Relaxed structures from a DFT study of the etch step (*O)3SiF + HF(g) → (*O)2SiF2 + *OH (HF breaking the Si-O back bond) on α-quartz SiO2(10-10) with 7.6 vicinal silanols per nm²

They can include metastable forms, forms that only their symmetry keeps from distorting, and reference structures, such as a clean host or a free molecule. Many lattices were held, and may come from another functional. Learned potentials proposed many of the starting structures, and made any amorphous part.

A slab (2 F, 20 H, 69 O and 30 Si atoms), relaxed in r2SCAN+rVV10 with the first 50 atoms held:
121
Lattice="11.1211 0 0 0.9374 11.7659 0 0 0 25" pbc="T T F"
O 2.27 1.44 6
O 9.13 3.794 6
O 4.869 6.147 6
O 11.729 8.5 6
O 7.468 10.853 6
H 9.507 0.821 6.15
H 1.326 1.627 6.058
H 5.245 3.174 6.15
H 8.186 3.98 6.058
H 0.985 5.527 6.15
H 3.925 6.333 6.058
H 7.845 7.88 6.15
H 10.785 8.686 6.058
H 3.584 10.234 6.15
H 6.524 11.04 6.058
O 10.154 1.363 6.607
O 5.893 3.716 6.607
O 1.633 6.069 6.607
O 8.493 8.422 6.607
O 4.232 10.776 6.607
Si 2.844 0.477 7.166
Si 9.704 2.83 7.166
Si 5.443 5.183 7.166
Si 1.182 7.536 7.166
Si 8.042 9.889 7.166
O 4.239 1.069 7.729
O 11.099 3.422 7.729
O 6.838 5.776 7.729
O 2.577 8.129 7.729
O 9.437 10.482 7.729
O 1.736 0.404 8.335
O 8.596 2.757 8.335
O 4.335 5.111 8.335
O 11.195 7.464 8.335
O 6.935 9.817 8.335
O 6.589 1.14 8.897
O 2.328 3.493 8.897
O 9.188 5.846 8.897
O 4.928 8.199 8.897
O 11.788 10.553 8.897
Si 5.005 1.33 9.123
Si 0.744 3.684 9.123
Si 7.604 6.037 9.123
Si 3.343 8.39 9.123
Si 10.203 10.743 9.123
Si 8.002 1.723 9.425
Si 3.741 4.076 9.425
Si 10.601 6.429 9.425
Si 6.34 8.782 9.425
Si 2.079 11.135 9.425
O 9.009 0.484 9.649
O 4.743 2.833 9.658
O 0.481 5.187 9.653
O 7.346 7.544 9.653
O 3.083 9.896 9.662
O 4.429 0.258 10.173
O 0.208 2.619 10.223
O 7.049 4.985 10.211
O 2.788 7.349 10.225
O 9.658 9.697 10.223
O 0.998 0.143 10.842
O 7.801 2.503 10.819
O 3.554 4.871 10.814
O 10.399 7.215 10.816
O 6.097 9.553 10.82
Si 0.666 1.637 11.423
Si 7.496 3.985 11.393
Si 3.183 6.327 11.41
Si 10.043 8.675 11.409
Si 5.763 11.033 11.383
H 3.649 11.117 12.005
O 2.035 2.195 12.077
O 8.843 4.55 12.087
O 7.094 11.58 12.102
O 4.482 6.911 12.19
O 11.346 9.222 12.203
O 6.269 3.904 12.432
O 1.908 6.186 12.385
O 8.757 8.548 12.378
O 4.515 11.007 12.423
O 10.581 1.513 12.483
O 9.519 11.646 13.145
O 4.353 2.331 13.344
Si 7.022 0.168 13.409
O 11.136 4.627 13.401
O 6.845 7.018 13.391
Si 2.754 2.539 13.499
Si 9.551 4.883 13.503
Si 5.258 7.163 13.577
O 2.442 9.202 13.648
Si 9.965 0.592 13.673
Si 5.812 2.944 13.659
Si 1.47 5.288 13.668
Si 8.314 7.655 13.655
Si 0.851 9.548 13.654
O 6.847 1.717 13.796
O 2.535 4.096 13.86
O 9.348 6.442 13.861
O 11.908 11.123 13.972
O 4.982 8.674 14.12
O 2.112 1.671 14.69
O 8.948 3.951 14.694
O 4.758 6.114 14.727
Si 3.644 9.329 14.697
O 7.463 10.988 14.659
H 2.317 0.737 14.794
O 11.332 8.624 14.825
H 8.009 4.018 14.947
O 9.747 1.395 15.032
H 9.483 2.336 14.998
O 5.993 3.765 15.043
O 1.61 6.187 15.004
H 3.839 6.155 15.041
O 8.46 8.542 15.002
H 8.072 9.446 14.981
H 6.552 11.104 14.952
H 5.529 4.628 15.083
H 1.094 7.013 15.08
H 10.384 8.67 15.053
F 3.97 10.814 15.147
F 3.235 8.601 16.034

A slab (2 F, 20 H, 69 O and 30 Si atoms), relaxed in r2SCAN+rVV10 with the first 50 atoms held:
121
Lattice="11.1211 0 0 0.9374 11.7659 0 0 0 25" pbc="T T F"
O 2.27 1.44 6
O 9.13 3.794 6
O 4.869 6.147 6
O 11.729 8.5 6
O 7.468 10.853 6
H 9.507 0.821 6.15
H 1.326 1.627 6.058
H 5.245 3.174 6.15
H 8.186 3.98 6.058
H 0.985 5.527 6.15
H 3.925 6.333 6.058
H 7.845 7.88 6.15
H 10.785 8.686 6.058
H 3.584 10.234 6.15
H 6.524 11.04 6.058
O 10.154 1.363 6.607
O 5.893 3.716 6.607
O 1.633 6.069 6.607
O 8.493 8.422 6.607
O 4.232 10.776 6.607
Si 2.844 0.477 7.166
Si 9.704 2.83 7.166
Si 5.443 5.183 7.166
Si 1.182 7.536 7.166
Si 8.042 9.889 7.166
O 4.239 1.069 7.729
O 11.099 3.422 7.729
O 6.838 5.776 7.729
O 2.577 8.129 7.729
O 9.437 10.482 7.729
O 1.736 0.404 8.335
O 8.596 2.757 8.335
O 4.335 5.111 8.335
O 11.195 7.464 8.335
O 6.935 9.817 8.335
O 6.589 1.14 8.897
O 2.328 3.493 8.897
O 9.188 5.846 8.897
O 4.928 8.199 8.897
O 11.788 10.553 8.897
Si 5.005 1.33 9.123
Si 0.744 3.684 9.123
Si 7.604 6.037 9.123
Si 3.343 8.39 9.123
Si 10.203 10.743 9.123
Si 8.002 1.723 9.425
Si 3.741 4.076 9.425
Si 10.601 6.429 9.425
Si 6.34 8.782 9.425
Si 2.079 11.135 9.425
O 9.005 0.482 9.655
O 4.745 2.835 9.653
O 0.484 5.19 9.651
O 7.346 7.543 9.655
O 3.083 9.895 9.653
O 4.447 0.284 10.228
O 0.209 2.636 10.225
O 7.02 4.981 10.194
O 2.798 7.347 10.23
O 9.646 9.686 10.203
O 0.971 0.164 10.82
O 7.791 2.504 10.816
O 3.526 4.857 10.819
O 10.412 7.212 10.82
O 6.121 9.56 10.821
Si 0.657 1.64 11.413
Si 7.438 3.977 11.382
Si 3.216 6.328 11.41
Si 10.128 8.701 11.38
Si 5.828 11.039 11.403
O 11.494 9.285 12.029
O 1.981 2.216 12.147
O 8.762 4.568 12.092
O 4.555 6.871 12.136
O 7.189 11.592 12.078
O 10.522 1.529 12.419
O 6.188 3.853 12.392
O 1.963 6.236 12.431
O 8.937 8.631 12.458
O 4.628 10.934 12.488
O 11.131 4.584 13.243
O 6.972 7.033 13.185
O 9.536 11.69 13.293
O 2.655 9.322 13.357
Si 1.07 9.614 13.448
Si 7.019 0.183 13.451
O 4.293 2.333 13.452
Si 9.557 4.871 13.46
Si 5.395 7.211 13.472
Si 2.695 2.553 13.57
Si 1.422 5.283 13.623
Si 8.398 7.659 13.635
Si 10.032 0.606 13.654
Si 5.768 2.957 13.681
Si 4.11 9.951 13.657
O 6.8 1.724 13.84
O 2.491 4.127 13.923
O 9.421 6.431 13.855
O 5.153 8.754 13.887
O 12.008 11.153 13.861
O 11.56 8.645 14.612
O 9.013 3.92 14.669
O 4.992 6.231 14.694
O 7.414 10.985 14.664
O 2.141 1.613 14.752
H 8.076 3.975 14.934
H 0.871 7.081 14.866
H 10.654 8.805 14.922
O 10.083 1.454 15.022
H 1.217 1.639 15.032
H 9.68 2.349 15.008
O 6.017 3.827 15.018
H 5.624 4.733 15.016
O 1.277 6.182 14.98
O 8.432 8.49 15.02
H 8.019 9.378 15.01
F 4.105 10.771 15.002
H 6.614 11.248 15.132
H 4.34 6.493 15.39
H 2.398 6.443 15.939
F 3.186 6.707 16.455

A slab (2 F, 20 H, 69 O and 30 Si atoms), relaxed in r2SCAN+rVV10 with the first 50 atoms held:
121
Lattice="11.1211 0 0 0.9374 11.7659 0 0 0 25" pbc="T T F"
O 2.27 1.44 6
O 9.13 3.794 6
O 4.869 6.147 6
O 11.729 8.5 6
O 7.468 10.853 6
H 9.507 0.821 6.15
H 1.326 1.627 6.058
H 5.245 3.174 6.15
H 8.186 3.98 6.058
H 0.985 5.527 6.15
H 3.925 6.333 6.058
H 7.845 7.88 6.15
H 10.785 8.686 6.058
H 3.584 10.234 6.15
H 6.524 11.04 6.058
O 10.154 1.363 6.607
O 5.893 3.716 6.607
O 1.633 6.069 6.607
O 8.493 8.422 6.607
O 4.232 10.776 6.607
Si 2.844 0.477 7.166
Si 9.704 2.83 7.166
Si 5.443 5.183 7.166
Si 1.182 7.536 7.166
Si 8.042 9.889 7.166
O 4.239 1.069 7.729
O 11.099 3.422 7.729
O 6.838 5.776 7.729
O 2.577 8.129 7.729
O 9.437 10.482 7.729
O 1.736 0.404 8.335
O 8.596 2.757 8.335
O 4.335 5.111 8.335
O 11.195 7.464 8.335
O 6.935 9.817 8.335
O 6.589 1.14 8.897
O 2.328 3.493 8.897
O 9.188 5.846 8.897
O 4.928 8.199 8.897
O 11.788 10.553 8.897
Si 5.005 1.33 9.123
Si 0.744 3.684 9.123
Si 7.604 6.037 9.123
Si 3.343 8.39 9.123
Si 10.203 10.743 9.123
Si 8.002 1.723 9.425
Si 3.741 4.076 9.425
Si 10.601 6.429 9.425
Si 6.34 8.782 9.425
Si 2.079 11.135 9.425
O 9.009 0.485 9.653
O 4.745 2.835 9.653
O 0.483 5.188 9.65
O 7.347 7.545 9.651
O 3.082 9.896 9.656
O 4.44 0.286 10.222
O 0.223 2.64 10.24
O 7.064 4.99 10.224
O 2.808 7.339 10.225
O 9.623 9.691 10.198
O 0.941 0.148 10.822
O 7.804 2.517 10.817
O 3.548 4.852 10.822
O 10.404 7.219 10.814
O 6.078 9.55 10.816
Si 0.637 1.622 11.416
Si 7.575 4.011 11.398
Si 3.247 6.332 11.408
Si 10.041 8.687 11.386
Si 5.821 11.035 11.392
O 8.964 4.573 12.014
O 7.211 11.539 12.032
O 4.592 6.876 12.123
O 11.36 9.285 12.108
O 1.985 2.124 12.166
O 10.52 1.538 12.443
O 1.999 6.227 12.425
O 8.78 8.558 12.382
O 6.436 3.984 12.54
O 4.622 10.99 12.489
O 4.44 2.381 13.181
O 2.633 9.305 13.202
O 9.576 11.569 13.192
Si 7.068 0.121 13.389
Si 2.859 2.558 13.443
O 11.225 4.634 13.378
Si 9.641 4.907 13.449
O 6.913 6.979 13.424
Si 5.318 7.21 13.538
Si 1.063 9.602 13.452
Si 10.009 0.562 13.635
Si 5.896 2.93 13.634
Si 4.065 9.946 13.586
O 6.922 1.688 13.706
Si 1.552 5.299 13.677
Si 8.363 7.655 13.667
O 9.434 6.458 13.835
O 5.143 8.8 13.834
O 2.6 4.086 13.852
O 0.943 11.168 13.856
O 9.023 3.943 14.616
O 7.427 11.009 14.638
O 2.541 1.611 14.75
O 4.735 6.332 14.749
O 11.675 8.651 14.679
H 1.781 1.02 14.789
H 8.115 4.095 14.921
F 3.876 10.731 14.949
O 9.9 1.376 15.013
H 9.577 2.299 14.967
O 1.666 6.167 15.035
H 3.797 6.353 14.989
H 1.25 7.054 15.025
O 8.538 8.55 15.003
H 10.744 8.702 14.954
H 8.093 9.423 15.015
O 5.967 3.695 15.061
H 6.778 11.466 15.202
H 3.837 1.139 15.489
F 4.735 1.04 15.846
H 5.671 3.187 15.825

A slab (2 F, 20 H, 69 O and 30 Si atoms), relaxed in r2SCAN+rVV10 with the first 50 atoms held:
121
Lattice="11.1211 0 0 0.9374 11.7659 0 0 0 25" pbc="T T F"
O 2.27 1.44 6
O 9.13 3.794 6
O 4.869 6.147 6
O 11.729 8.5 6
O 7.468 10.853 6
H 9.507 0.821 6.15
H 1.326 1.627 6.058
H 5.245 3.174 6.15
H 8.186 3.98 6.058
H 0.985 5.527 6.15
H 3.925 6.333 6.058
H 7.845 7.88 6.15
H 10.785 8.686 6.058
H 3.584 10.234 6.15
H 6.524 11.04 6.058
O 10.154 1.363 6.607
O 5.893 3.716 6.607
O 1.633 6.069 6.607
O 8.493 8.422 6.607
O 4.232 10.776 6.607
Si 2.844 0.477 7.166
Si 9.704 2.83 7.166
Si 5.443 5.183 7.166
Si 1.182 7.536 7.166
Si 8.042 9.889 7.166
O 4.239 1.069 7.729
O 11.099 3.422 7.729
O 6.838 5.776 7.729
O 2.577 8.129 7.729
O 9.437 10.482 7.729
O 1.736 0.404 8.335
O 8.596 2.757 8.335
O 4.335 5.111 8.335
O 11.195 7.464 8.335
O 6.935 9.817 8.335
O 6.589 1.14 8.897
O 2.328 3.493 8.897
O 9.188 5.846 8.897
O 4.928 8.199 8.897
O 11.788 10.553 8.897
Si 5.005 1.33 9.123
Si 0.744 3.684 9.123
Si 7.604 6.037 9.123
Si 3.343 8.39 9.123
Si 10.203 10.743 9.123
Si 8.002 1.723 9.425
Si 3.741 4.076 9.425
Si 10.601 6.429 9.425
Si 6.34 8.782 9.425
Si 2.079 11.135 9.425
O 9.008 0.483 9.653
O 4.745 2.836 9.651
O 0.484 5.189 9.652
O 7.343 7.543 9.655
O 3.083 9.895 9.655
O 4.454 0.289 10.236
O 0.212 2.638 10.231
O 7.063 4.988 10.218
O 2.793 7.34 10.217
O 9.61 9.688 10.191
O 0.95 0.151 10.821
O 7.817 2.513 10.818
O 3.536 4.854 10.819
O 10.391 7.213 10.815
O 6.116 9.566 10.82
Si 0.621 1.621 11.412
Si 7.521 3.993 11.399
Si 3.2 6.325 11.4
Si 10.018 8.681 11.38
Si 5.841 11.045 11.414
O 8.867 4.563 12.102
O 4.528 6.874 12.148
O 11.33 9.285 12.102
O 7.203 11.595 12.089
O 1.945 2.154 12.177
O 10.481 1.515 12.41
O 6.293 3.917 12.435
O 1.932 6.214 12.39
O 8.762 8.545 12.38
O 4.635 10.951 12.501
O 2.607 9.299 13.17
O 4.364 2.343 13.276
O 9.531 11.661 13.332
O 11.168 4.653 13.427
O 6.875 6.976 13.4
Si 1.041 9.6 13.439
Si 7.013 0.19 13.479
Si 2.785 2.558 13.491
Si 9.578 4.907 13.515
Si 5.288 7.204 13.533
Si 4.027 9.94 13.598
Si 10.025 0.589 13.661
Si 5.811 2.971 13.659
Si 1.506 5.316 13.672
Si 8.322 7.666 13.671
O 6.853 1.753 13.83
O 2.559 4.11 13.85
O 0.909 11.153 13.848
O 9.377 6.463 13.888
O 5.068 8.761 13.905
O 9.003 3.941 14.7
O 4.744 6.25 14.74
O 11.664 8.642 14.669
O 7.344 11.04 14.684
O 2.402 1.621 14.775
O 10.109 1.448 15.021
H 1.486 1.477 15.046
H 9.699 2.338 15.018
O 5.915 3.816 15.031
H 8.072 4.011 14.972
H 5.475 4.692 15.047
O 1.684 6.204 15.012
H 3.806 6.297 14.995
H 1.256 7.087 15.014
O 8.442 8.576 14.997
H 10.746 8.719 14.974
H 7.996 9.451 15.002
F 3.809 10.714 14.953
H 6.664 11.473 15.237
H 3.711 1.008 15.577
F 4.585 0.846 15.932

A slab (2 F, 20 H, 69 O and 30 Si atoms), relaxed in r2SCAN+rVV10 with the first 50 atoms held:
121
Lattice="11.1211 0 0 0.9374 11.7659 0 0 0 25" pbc="T T F"
O 2.27 1.44 6
O 9.13 3.794 6
O 4.869 6.147 6
O 11.729 8.5 6
O 7.468 10.853 6
H 9.507 0.821 6.15
H 1.326 1.627 6.058
H 5.245 3.174 6.15
H 8.186 3.98 6.058
H 0.985 5.527 6.15
H 3.925 6.333 6.058
H 7.845 7.88 6.15
H 10.785 8.686 6.058
H 3.584 10.234 6.15
H 6.524 11.04 6.058
O 10.154 1.363 6.607
O 5.893 3.716 6.607
O 1.633 6.069 6.607
O 8.493 8.422 6.607
O 4.232 10.776 6.607
Si 2.844 0.477 7.166
Si 9.704 2.83 7.166
Si 5.443 5.183 7.166
Si 1.182 7.536 7.166
Si 8.042 9.889 7.166
O 4.239 1.069 7.729
O 11.099 3.422 7.729
O 6.838 5.776 7.729
O 2.577 8.129 7.729
O 9.437 10.482 7.729
O 1.736 0.404 8.335
O 8.596 2.757 8.335
O 4.335 5.111 8.335
O 11.195 7.464 8.335
O 6.935 9.817 8.335
O 6.589 1.14 8.897
O 2.328 3.493 8.897
O 9.188 5.846 8.897
O 4.928 8.199 8.897
O 11.788 10.553 8.897
Si 5.005 1.33 9.123
Si 0.744 3.684 9.123
Si 7.604 6.037 9.123
Si 3.343 8.39 9.123
Si 10.203 10.743 9.123
Si 8.002 1.723 9.425
Si 3.741 4.076 9.425
Si 10.601 6.429 9.425
Si 6.34 8.782 9.425
Si 2.079 11.135 9.425
O 9.013 0.484 9.647
O 4.746 2.837 9.64
O 0.487 5.19 9.652
O 7.338 7.541 9.658
O 3.066 9.884 9.691
O 11.327 2.616 10.202
O 7.079 4.983 10.22
O 9.558 9.676 10.15
O 4.468 0.297 10.259
O 2.817 7.367 10.26
O 0.965 0.148 10.823
O 7.8 2.494 10.821
O 3.618 4.888 10.812
O 10.371 7.213 10.808
O 6.093 9.576 10.816
Si 0.777 1.664 11.373
Si 7.571 3.99 11.391
Si 3.266 6.339 11.432
Si 9.945 8.675 11.351
Si 5.844 11.05 11.443
O 2.193 2.248 11.892
H 2.68 9.269 11.889
O 8.971 4.508 12.019
O 11.225 9.319 12.069
O 7.209 11.552 12.143
O 4.559 6.952 12.199
O 8.69 8.515 12.349
O 1.999 6.151 12.406
O 6.401 3.96 12.49
O 10.829 1.649 12.566
O 4.656 10.968 12.563
O 2.56 9.18 12.844
O 8.76 0.101 12.903
O 4.471 2.318 13.182
Si 2.88 2.487 13.347
Si 1.049 9.55 13.347
Si 7.228 0.228 13.366
O 11.23 4.615 13.414
Si 9.641 4.851 13.454
O 6.873 7.013 13.52
Si 10.143 0.604 13.593
Si 5.283 7.272 13.617
Si 5.877 2.958 13.65
Si 1.581 5.232 13.676
Si 8.365 7.631 13.676
O 6.916 1.738 13.828
O 9.396 6.401 13.799
O 0.898 11.081 13.812
O 2.597 3.995 13.851
Si 4.521 10.308 14.037
O 5.107 8.82 14.051
O 2.396 1.381 14.42
O 9.04 3.888 14.629
O 11.795 8.544 14.577
O 8.032 11.024 14.674
O 4.71 6.277 14.772
H 1.556 1.449 14.886
H 8.128 4.016 14.935
H 10.899 8.611 14.947
H 8.444 9.468 14.936
F 3.216 10.401 14.909
O 9.987 1.318 15.026
H 9.63 2.228 15.018
O 5.896 3.767 15.048
O 1.776 6.117 15.019
H 3.761 6.3 15.003
H 1.383 7.017 14.983
O 8.676 8.511 14.991
F 5.488 11.183 14.969
H 5.455 4.641 15.062
H 7.197 11.127 15.154
